First-principles data

We ran PBEsol on NiW3B4 (nickel tungsten boride) [Cm] (under +5.4% shear between [100] and [010]) (remark: without LO-TO splitting) and found that its maximum zone-center phonon frequency (no LO-TO splitting) is 796 1/cm.

We ran LDA on AgCuHgGeSe4 [I-4] (+0.5% biaxial strain in the (100) plane) and found that its V/N is 24.2 Å^3/atom.